{"compound": "monoclinic YSr5S6", "space_group": "C2/m, No. 12", "method": "r2SCAN+rVV10", "C11 [GPa]": 112, "C12 [GPa]": 30.1, "C13 [GPa]": 41.1, "C22 [GPa]": 112, "C23 [GPa]": 41.3, "C33 [GPa]": 100}